Ga5Y2Zn12 (R-3m, No. 166) by r2SCAN => field gradient Vzz (Y) 0.15 ×10²¹ V/m², field gradient's asymmetry (Y) 0.00